Computed values

AuNiTe2 [R-3m] (constrained to the AgNiTe2 lattice) was studied in PBEsol+DMFT, where its largest paramagnetic-state d-shell local moment at long times equals 0.124 μB, its highest instantaneous on-site magnetic moment of the d electrons equals 1.003 μB and its mass enhancement m*/m equals 1.196. Within PBEsol+DMFT, NiWO4 [P2/c] (+3% biaxial strain in the (100) plane) (remark: not the ground state) is found to have a largest paramagnetic-state d-shell local moment at long times of 1.866 μB and a highest instantaneous on-site magnetic moment of the d electrons of 1.906 μB. MgMo2Se4 [Fd-3m] was studied in PBEsol+DMFT (remark: not the ground state), where its largest paramagnetic-state d-shell local moment at long times equals 2.837 μB and its highest instantaneous on-site magnetic moment of the d electrons equals 3.078 μB. Within PBEsol+DMFT, Ba3Mn2O5 [Immm] (constrained to the Ba3Cu2O5 lattice) is found to have a largest paramagnetic-state d-shell local moment at long times of 4.684 μB and a highest instantaneous on-site magnetic moment of the d electrons of 4.718 μB. HfNbO4 [I-4m2] (4 GPa) was studied in PBEsol+DMFT, where its largest paramagnetic-state d-shell local moment at long times equals 0.593 μB, its highest instantaneous on-site magnetic moment of the d electrons equals 1.482 μB and its mass enhancement m*/m equals 1.718. Within PBEsol+DMFT, TiZr2S3Se3 [P3m1] is found to have a largest paramagnetic-state d-shell local moment at long times of 0.017 μB and a highest instantaneous on-site magnetic moment of the d electrons of 1.431 μB. Within PBEsol+DMFT, CoSn2 [I4/mcm] is found to have a largest paramagnetic-state d-shell local moment at long times of 0.156 μB, a highest instantaneous on-site magnetic moment of the d electrons of 1.386 μB and a mass enhancement m*/m of 1.344. AgNi4Sn [F-43m] was studied in PBEsol+DMFT, where its largest paramagnetic-state d-shell local moment at long times equals 0.181 μB, its highest instantaneous on-site magnetic moment of the d electrons equals 1.001 μB and its mass enhancement m*/m equals 1.778. Within PBEsol+DMFT, ZrPd2Cu [I4/mmm] (on the lattice of ZrPd2Au) is found to have a largest paramagnetic-state d-shell local moment at long times of 0.013 μB, a highest instantaneous on-site magnetic moment of the d electrons of 0.731 μB and a mass enhancement m*/m of 1.005. Within PBEsol+DMFT, NiPSe3 [C2/m] (+2.4% isotropic strain within the (001) plane) (remark: not the ground state) is found to have a largest paramagnetic-state d-shell local moment at long times of 1.805 μB and a highest instantaneous on-site magnetic moment of the d electrons of 1.871 μB. half-Heusler TiPtGe [F-43m] was studied in PBEsol+DMFT, where its largest paramagnetic-state d-shell local moment at long times equals 0.036 μB and its highest instantaneous on-site magnetic moment of the d electrons equals 1.574 μB. Within PBEsol+DMFT, B20 CoGe is found to have a largest paramagnetic-state d-shell local moment at long times of 0.114 μB, a highest instantaneous on-site magnetic moment of the d electrons of 1.360 μB and a mass enhancement m*/m of 1.371. Within PBEsol+DMFT, PdAgO2 [Pmmm] is found to have a largest paramagnetic-state d-shell local moment at long times of 0.009 μB, a highest instantaneous on-site magnetic moment of the d electrons of 0.869 μB and a mass enhancement m*/m of 1.016. Within PBEsol+DMFT, TaFe2In [Fm-3m] is found to have a largest paramagnetic-state d-shell local moment at long times of 0.207 μB, a highest instantaneous on-site magnetic moment of the d electrons of 1.726 μB and a mass enhancement m*/m of 1.596. epsilon-TiO (-2.4% isotropic strain within the (10-10) plane) was studied in PBEsol+DMFT, where its largest paramagnetic-state d-shell local moment at long times equals 0.023 μB, its highest instantaneous on-site magnetic moment of the d electrons equals 1.483 μB and its mass enhancement m*/m equals 1.200. Ti2N [P-3m1] (constrained to the Hf2N lattice) was studied in PBEsol+DMFT, where its largest paramagnetic-state d-shell local moment at long times equals 0.155 μB, its highest instantaneous on-site magnetic moment of the d electrons equals 1.564 μB and its mass enhancement m*/m equals 1.254. Within PBEsol+DMFT, Y2Rh2Cu [Immm] is found to have a largest paramagnetic-state d-shell local moment at long times of 0.058 μB, a highest instantaneous on-site magnetic moment of the d electrons of 1.158 μB and a mass enhancement m*/m of 1.040. B19 TiAu martensite (-1% isotropic strain within the (100) plane) was studied in PBEsol+DMFT, where its largest paramagnetic-state d-shell local moment at long times equals 0.556 μB, its highest instantaneous on-site magnetic moment of the d electrons equals 1.738 μB and its mass enhancement m*/m equals 1.604. Co3Ni2 [C2/m] was studied in PBEsol+DMFT, where its largest paramagnetic-state d-shell local moment at long times equals 1.006 μB, its highest instantaneous on-site magnetic moment of the d electrons equals 1.675 μB and its mass enhancement m*/m equals 2.562. Zr2TiCo6Sn3 [Immm] was studied in PBEsol+DMFT, where its largest paramagnetic-state d-shell local moment at long times equals 0.599 μB, its highest instantaneous on-site magnetic moment of the d electrons equals 1.586 μB and its mass enhancement m*/m equals 2.144. Within PBEsol+DMFT, TiAuAl [P-6m2] is found to have a largest paramagnetic-state d-shell local moment at long times of 0.369 μB, a highest instantaneous on-site magnetic moment of the d electrons of 1.694 μB and a mass enhancement m*/m of 1.328. Co2Ni4In2BC [I4/mmm] was studied in PBEsol+DMFT, where its largest paramagnetic-state d-shell local moment at long times equals 0.396 μB, its highest instantaneous on-site magnetic moment of the d electrons equals 1.454 μB and its mass enhancement m*/m equals 1.533. Within PBEsol+DMFT, TaTiSi4 [Amm2] is found to have a largest paramagnetic-state d-shell local moment at long times of 0.086 μB, a highest instantaneous on-site magnetic moment of the d electrons of 1.637 μB and a mass enhancement m*/m of 1.049. Within PBEsol+DMFT, PdZnAs [F-43m] is found to have a largest paramagnetic-state d-shell local moment at long times of 0.009 μB, a highest instantaneous on-site magnetic moment of the d electrons of 0.711 μB and a mass enhancement m*/m of 1.011.